Calculated properties

Calculations on one impact of a neutral 25 eV Kr atom on Br-passivated 2×1 Si(100) surface with each dimer atom capped by a single Br (incident along the normal, on a line that passes 0.93 Å from Br 2.1 Å above the top and 0.70 Å from Si at the top, slab at 0 K) with r2SCAN molecular dynamics (remark: not checked against measurements; one trajectory, not a mean) yield a kinetic energy of the scattered Kr of 1.67 eV, a final-to-initial energy ratio of scattered Kr of 6.7 %, a θ_out of reflected Kr w.r.t. the surface normal of 13 deg and an angle between the incoming and outgoing velocity vectors of the reflected krypton of 167 deg.